First-principles data

crystal	case	method	remark	¹⁷O quadrupolar coupling constant C_Q [MHz]
amorphous InGaZnO4 (cooled at 3 K/ps)	O atom (bonded to 3 Ga and 1 Zn; 2.46 Å from the defect) at an O vacancy holding one H (charge -1; as H on metal; the missing O was bonded to 1 Ga and 3 Zn; nearest metals Zn at 2.0 Å, Ga at 2.0 Å, In at 2.1 Å, Zn at 2.8 Å and Ga at 2.9 Å)	HSE06 on r2SCAN geometries	such values missed their lab check; a learned potential made the glass; metals trap two of the electrons, and in HSE06 such forms are almost never as stable as charge +1	-3.26